Simulation summary

The point defect Mg_Al in RhAl in Pm-3m was studied in DFT (PBEsol) (remark: not checked against measurements), where its formation energy relative to that of Mg's most stable site (extreme Rh-rich limit, where a native defect costs no energy) equals 0.00 eV, its formation energy relative to that of Mg's most stable site (extreme Al-rich limit, where a native defect costs no energy) equals 0.00 eV and its formation energy relative to that of Mg's most stable site (chemical potentials midway between their two extremes) equals 0.00 eV. Within RPBE, Mg on Al's site in Ru2Al3 in I4/mmm (the 4e Al site) (remark: not checked against measurements) is found to have a formation energy relative to that of Mg's most stable site (extreme Ru-rich limit, where a native defect costs no energy) of 0.00 eV, a formation energy relative to that of Mg's most stable site (extreme Al-rich limit, where a native defect costs no energy) of 0.86 eV and a formation energy relative to that of Mg's most stable site (chemical potentials midway between their two extremes) of 0.00 eV.